First-principles data

Task: estimate the TPSS result for Cd2Sn3O8 (C2/m) (remark: doubtful: it includes the strain energy of another functional's geometry).
Answer: formation energy -1.51 eV per atom

Q: What does GFN1-xTB (tight binding) give for Ge2Si (P6_3/mmc)?
A: The volume is 17.8 Å³ per atom.

Task: estimate the GGA-PBEsol result for TaAg (Cmme).
Answer: transverse speed of sound in a polycrystal 1.813 km/s and elastic Debye temperature 236.2 K

Q: What does GGA-PBEsol give for Al4N2AsSb (P3m1) (at 5 GPa)?
A: The density of states within about 0.2 eV of the Fermi level is 0.267 states/eV per atom.

Q: What does GFN1-xTB (tight binding) give for AgCu8 (P-31m) (-0.5% [1-100] uniaxial strain)?
A: The volume is 14.5 Å³ per atom.

Q: What does rev-vdW-DF2 give for Sn2Ta2SSe7 (P3m1) ((0001) plane strained biaxially by +1.6%)?
A: The density of states within about 0.4 eV of the Fermi level is 0.379 states/eV per atom, the energy relative to the unstrained cell is 5.234 meV/atom and the mean in-plane stress, positive in tension is 2.152 GPa.

Task: estimate the r²SCAN+D3(BJ) result for GeP2O6F2 (P-3).
Answer: density 3.435 g/cm³, mean distance to the nearest neighbour 1.548 Å, lattice constant a 4.803 Å, lattice constant c 6.499 Å and mean distance from the Ge site to its 6 nearest neighbours 1.864 Å

Task: estimate the GGA-PBEsol result for FePd2Ni5 (I4/mmm) (under 3 GPa).
Answer: change in volume -1.337 %

Task: estimate the GGA-PBEsol result for Ni5Co2Sn (I4/mmm).
Answer: transverse speed of sound in a polycrystal 3.016 km/s and elastic Debye temperature 445.8 K

Task: estimate the HSE result for In3AsSb2 (P-3m1) (uniaxially strained by +1.6% along [0001], zero transverse strain).
Answer: density of states within about 0.4 eV of the Fermi level 0.435 states/eV per atom

Task: estimate the GGA-PBEsol result for Co5Cu2 (C2/m).
Answer: formation energy 0.12 eV per atom

Task: estimate the r²SCAN result for alpha-MnSO4 (applied [010]–[100] shear of +4.5%).
Answer: mean distance to the nearest neighbour 1.577 Å, shortest distance from O to its first shell of neighbours 1.457 Å and longest distance from O to its first shell of neighbours 1.498 Å